First-principles data

Calculations on the tetragonal (P42/nmc) phase of ZrO₂ doped with Ca on 3.12% of cation sites, with 1.56% of the O sites vacant for charge compensation (Zr₃₁CaO₆₃ SQS supercell, one configuration, matched to the polar phase's (001) plane at +1% biaxial strain, own lowest-energy orientation) with r2SCAN+rVV10 (remark: this method missed its lab check) yield an energy referenced to the polar Pca21 film of 25.7 meV per formula unit.
With HSE06 on r2SCAN+rVV10 geometries, we obtain for cerium-doped tetragonal-phase HfO₂ (P42/nmc), doping level 6.25% of cation sites (Hf₃₀Ce₂O₆₄ SQS supercell, one configuration, matched to the polar phase's (111) plane at +3% biaxial strain, own lowest-energy orientation) (remark: the same calculation in r2SCAN+rVV10 missed its lab check; the tetragonal cell is distorted, and is tetragonal only on average) an energy referenced to the polar Pca21 film of 13.0 meV per formula unit.
Calculations on Gd-doped polar orthorhombic ZrO₂ (Pca2₁) with Gd on 6.25% of cation sites and charge-compensating vacancies on 1.56% of O sites (Zr₃₀Gd₂O₆₃ SQS supercell, one configuration, matched to the polar phase's (001) plane at -1% biaxial strain, own lowest-energy orientation) with r²SCAN (remark: not checked against measurements) yield an energy referenced to the polar Pca21 film of 0.0 meV per formula unit.
Calculations on Ti-doped Pbcn HfO₂ (6.25 cat.% Ti) (Hf₃₀Ti₂O₆₄ SQS supercell, one configuration, matched to the polar phase's (111) plane at +3% biaxial strain, own lowest-energy orientation) with DFT-LDA (remark: not checked against measurements) yield an energy referenced to the polar Pca21 film of 56.4 meV per formula unit.